First-principles data

* hydroxyl-covered anatase TiO₂(001) with a terminal OH density of 4.7 × 10¹⁴ cm⁻², Ti atom (in C2H8NOTi; bonded to O and N, and to 2 O of the surface) of the adsorbed product of the step (O)2Ti(NMe2)2* + H2O → (O)2Ti(NMe2)(OH)* + HNMe2 (earlier: Ti(NMe2)4 binds at O-H and loses NMe2 as HNMe2, then the grafted group loses NMe2 as HNMe2 to another O-H), surface coverage 0.78 nm⁻²: PBEsol ΔSCF on r²SCAN+rVV10 geometries (remark: not checked against measurements; the real surface's full reconstruction is left out; one NMe2 had taken a further hydrogen beforehand, which the equation doesn't show; the product may have lower forms; less sure, as electrons probably drifted into a level that the hole pulls down; less sure for a transition metal in a compound) core-level Ti 2p3/2 binding-energy shift (relative to Ti bonded to 4 N in gaseous Ti(NMe2)4) 2.56 eV
* fully NH-covered TiN(111), with NH on the N sites that continue the bulk lattice, surface Ti atom (bonded to 3 N, and to 2 F of the adsorbate; 1.0 Å above the adsorbate-free surface's top heavy atom) beside reacted XeF2 (split into Xe (with no bond to the surface) and 2 × F (on Ti)), surface coverage 1.08 nm⁻²: r²SCAN ΔSCF on r²SCAN+rVV10 geometries (remark: its lab check passed, but had no case like this; an idealized termination; other products may be lower) Ti 2p3/2 core-level shift with respect to the substrate line 1.55 eV, ΔBE_initial(Ti 2p3/2) vs. substrate peak 0.91 eV, core-hole screening contribution to the Ti 2p3/2 BE shift relative to the substrate signal 0.64 eV
* bare (110)-oriented tungsten surface, Ti atom (in Br2Ti; bonded to 2 Br, and to 4 W of the surface) of reacted TiBr4 (split into Br2Ti (on W) and 2 × Br (on W)), surface coverage 0.88 nm⁻²: RPBE ΔSCF on r²SCAN+rVV10 geometries (remark: not checked against measurements; other products may be lower; less sure for a transition metal in a compound) shift in Ti 2p3/2 core ionisation energy (binding energy plus adsorbate-free surface work function) relative to titanium attached to 4 Br in TiBr₄ gas -4.91 eV
* bare C54-TiSi2(001), surface Ti atom (bonded to 8 Si, and to Cl and Si of the adsorbate; level with the adsorbate-free surface's top heavy atom; one of 2 alike) beside intact adsorbed SiCl2, coverage 0.64 per nm²: RPBE ΔSCF on r²SCAN+rVV10 geometries (remark: its lab check passed, but had no case like this; the thin slab distorts; the surface is metastable, as it has a lower form; at best metastable, as a reacted form is lower) Ti 2p3/2 core-level shift with respect to the substrate line 0.45 eV
* hydroxylated monoclinic ZrO₂ (1̄11) facet with 4.5 μ-OH groups per nm², Ti atom (bonded to 4 Cl, and to 2 O of the surface) of intact adsorbed TiCl4, surface coverage 0.75 nm⁻²: HSE06 ΔSCF on r²SCAN+rVV10 geometries (remark: not checked against measurements; a bond of the surface opens; less sure, as electrons probably drifted into a level that the hole pulls down; less sure for a transition metal in a compound) titanium 2p3/2 core-electron binding energy shift (ΔCEBE) from Ti bonded to 4 Cl in gaseous TiCl₄ -2.00 eV